{"formula": "Ir2 Rh1 Y3", "sg": "P4/mmm, #123", "xc": "r²SCAN", "bare Drude plasma energy [eV]": 4.03, "lowest plasmon energy [eV]": 11.15, "localised surface plasmon Q factor (−ε1/ε2) for 633 nm light": 0.83, "solar absorptance αs (opaque) [%]": 37, "fraction of daylight transmitted by a 10-nm-thick film [%]": 47, "hyperbolic window width [eV]": 0.00}
{"formula": "Bi2 Cu2 In1 O4 Te2", "sg": "I4/mmm, #139", "xc": "r²SCAN+rVV10", "bare Drude plasma energy [eV]": 2.74, "minimum Drude plasma frequency over polarization directions [eV]": 0.50, "lowest plasmon energy [eV]": 11.71, "solar absorptance αs (opaque) [%]": 69, "fraction of daylight transmitted by a 10-nm-thick film [%]": 68, "hyperbolic window width [eV]": 0.55}
{"formula": "ordered Ba0.5Sr0.5CuAs2", "sg": "Amm2, #38", "xc": "r²SCAN", "bare Drude plasma energy [eV]": 5.07, "minimum Drude plasma frequency over polarization directions [eV]": 1.19, "lowest plasmon energy [eV]": 12.96, "solar absorptance αs (opaque) [%]": 47, "fraction of daylight transmitted by a 10-nm-thick film [%]": 48, "hyperbolic window width [eV]": 1.08}
{"formula": "Ge1 Hf1 Te1", "sg": "P4/nmm, #129", "xc": "r²SCAN+rVV10", "bare Drude plasma energy [eV]": 3.61, "minimum Drude plasma frequency over polarization directions [eV]": 1.27, "lowest plasmon energy [eV]": 18.34, "solar absorptance αs (opaque) [%]": 56, "fraction of daylight transmitted by a 10-nm-thick film [%]": 39, "hyperbolic window width [eV]": 0.38}
{"formula": "Ca1 In4 La1 Pt2", "sg": "Amm2, #38", "xc": "r²SCAN", "bare Drude plasma energy [eV]": 3.71, "minimum Drude plasma frequency over polarization directions [eV]": 3.52, "lowest plasmon energy [eV]": 12.21, "solar absorptance αs (opaque) [%]": 43, "fraction of daylight transmitted by a 10-nm-thick film [%]": 23, "hyperbolic window width [eV]": 0.00}
{"formula": "Rh5IrB4", "sg": "C2/m", "xc": "r²SCAN", "bare Drude plasma energy [eV]": 5.08, "minimum Drude plasma frequency over polarization directions [eV]": 4.54, "localised surface plasmon Q factor (−ε1/ε2) for 633 nm light": 0.22, "solar absorptance αs (opaque) [%]": 39, "fraction of daylight transmitted by a 10-nm-thick film [%]": 29, "hyperbolic window width [eV]": 0.00}
{"formula": "In1 Pa1 Pt6", "sg": "P4/mmm, #123", "xc": "r²SCAN", "bare Drude plasma energy [eV]": 1.26, "minimum Drude plasma frequency over polarization directions [eV]": 1.04, "lowest plasmon energy [eV]": 13.61, "solar absorptance αs (opaque) [%]": 43, "fraction of daylight transmitted by a 10-nm-thick film [%]": 13, "hyperbolic window width [eV]": 0.00}
{"formula": "Cs1 Hg1 Te2", "sg": "Cccm, #66", "xc": "r²SCAN+rVV10", "bare Drude plasma energy [eV]": 1.98, "minimum Drude plasma frequency over polarization directions [eV]": 1.31, "lowest plasmon energy [eV]": 7.83, "solar absorptance αs (opaque) [%]": 73, "fraction of daylight transmitted by a 10-nm-thick film [%]": 55, "hyperbolic window width [eV]": 0.00}
{"formula": "Cu4 Ga4 La3", "sg": "Immm, #71", "xc": "r²SCAN", "bare Drude plasma energy [eV]": 3.90, "minimum Drude plasma frequency over polarization directions [eV]": 2.96, "lowest plasmon energy [eV]": 12.88, "localised surface plasmon Q factor (−ε1/ε2) for 633 nm light": 0.54, "solar absorptance αs (opaque) [%]": 37, "fraction of daylight transmitted by a 10-nm-thick film [%]": 37}
{"formula": "Hf3Mn3Ge2Si", "sg": "P-62m", "xc": "r²SCAN", "bare Drude plasma energy [eV]": 2.15, "minimum Drude plasma frequency over polarization directions [eV]": 1.55, "lowest plasmon energy [eV]": 18.55, "solar absorptance αs (opaque) [%]": 48, "fraction of daylight transmitted by a 10-nm-thick film [%]": 24, "hyperbolic window width [eV]": 0.00}
{"formula": "Ca1 In1", "sg": "I4/mmm, #139", "xc": "r²SCAN", "bare Drude plasma energy [eV]": 4.06, "minimum Drude plasma frequency over polarization directions [eV]": 3.00, "lowest plasmon energy [eV]": 11.44, "localised surface plasmon Q factor (−ε1/ε2) for 633 nm light": 0.51, "solar absorptance αs (opaque) [%]": 35, "fraction of daylight transmitted by a 10-nm-thick film [%]": 31}
{"formula": "Ag3 Ba2 In4 Mg1", "sg": "P-4m2, #115", "xc": "r²SCAN", "bare Drude plasma energy [eV]": 4.58, "minimum Drude plasma frequency over polarization directions [eV]": 3.64, "lowest plasmon energy [eV]": 9.60, "localised surface plasmon Q factor (−ε1/ε2) for 633 nm light": 1.0, "solar absorptance αs (opaque) [%]": 34, "fraction of daylight transmitted by a 10-nm-thick film [%]": 43}
{"formula": "Ag8 Al2 Mg1", "sg": "C2/m, #12", "xc": "r²SCAN", "bare Drude plasma energy [eV]": 7.09, "minimum Drude plasma frequency over polarization directions [eV]": 6.60, "localised surface plasmon Q factor (−ε1/ε2) for 633 nm light": 1.5, "solar absorptance αs (opaque) [%]": 21, "fraction of daylight transmitted by a 10-nm-thick film [%]": 34, "hyperbolic window width [eV]": 0.00}
{"formula": "ZrNiPtZn", "sg": "F-43m", "xc": "r²SCAN", "bare Drude plasma energy [eV]": 3.19, "lowest plasmon energy [eV]": 14.29, "solar absorptance αs (opaque) [%]": 42, "fraction of daylight transmitted by a 10-nm-thick film [%]": 35, "average interband dielectric loss factor ε″ over the 800–2500 nm band": 56}
{"formula": "La3 Sb5 Sc1", "sg": "P6_3/mcm, #193", "xc": "r²SCAN+rVV10", "bare Drude plasma energy [eV]": 3.75, "minimum Drude plasma frequency over polarization directions [eV]": 2.33, "lowest plasmon energy [eV]": 14.35, "solar absorptance αs (opaque) [%]": 51, "fraction of daylight transmitted by a 10-nm-thick film [%]": 25, "hyperbolic window width [eV]": 0.00}
{"formula": "Ga2 In9 Sn1", "sg": "P4/mmm, #123", "xc": "r²SCAN", "bare Drude plasma energy [eV]": 9.02, "minimum Drude plasma frequency over polarization directions [eV]": 8.71, "lowest plasmon energy [eV]": 11.56, "localised surface plasmon Q factor (−ε1/ε2) for 633 nm light": 2.3, "solar absorptance αs (opaque) [%]": 10, "fraction of daylight transmitted by a 10-nm-thick film [%]": 13}